{"formula": "LaLuO3", "sg": "#62", "xc": "r2SCAN+U, at the ground state's structure", "estimated depth of Ce³⁺'s 5d level below the conduction band [eV]": 0.58}
{"formula": "CaAl2S4", "sg": "#70", "xc": "r2SCAN+U, at the ground state's structure", "estimated depth of Ce³⁺'s 5d level below the conduction band [eV]": 1.48}
{"formula": "Ac3Al5O12", "sg": "#230", "xc": "r2SCAN+U, at the ground state's structure", "estimated depth of Ce³⁺'s 5d level below the conduction band [eV]": 0.66}
{"formula": "Gd(OH)2Cl", "sg": "#11", "xc": "r2SCAN+U, at the ground state's structure", "estimated depth of Ce³⁺'s 5d level below the conduction band [eV]": 0.28}
{"formula": "LaSiO3F", "sg": "#190", "xc": "r2SCAN+U, at the ground state's structure", "estimated depth of Ce³⁺'s 5d level below the conduction band [eV]": 0.95}
{"formula": "SrAl2O4", "sg": "#166", "xc": "r2SCAN+U, at the ground state's structure", "estimated depth of Ce³⁺'s 5d level below the conduction band [eV]": 1.15}
{"formula": "BaAl2Si2O8", "sg": "#147", "xc": "r2SCAN+U, at the ground state's structure", "estimated depth of Ce³⁺'s 5d level below the conduction band [eV]": 1.68}
{"formula": "Y3Si6N11", "sg": "#100", "xc": "PBEsol, at the ground state's structure", "estimated depth of Ce³⁺'s 5d level below the conduction band [eV]": 0.69}
{"formula": "SrAlF5", "sg": "#14", "xc": "r2SCAN+U, at the ground state's structure", "estimated depth of Ce³⁺'s 5d level below the conduction band [eV]": 2.41}
{"formula": "Gd2O2(CO3)", "sg": "#63", "xc": "PBEsol, at the ground state's structure", "estimated depth of Ce³⁺'s 5d level below the conduction band [eV]": 0.53}
{"formula": "LuAlO3", "sg": "#185", "xc": "r2SCAN+U, at the ground state's structure", "estimated depth of Ce³⁺'s 5d level below the conduction band [eV]": -0.05}
{"formula": "La3YO6", "sg": "R-3", "xc": "PBEsol, at the ground state's structure", "estimated depth of Ce³⁺'s 5d level below the conduction band [eV]": -0.11}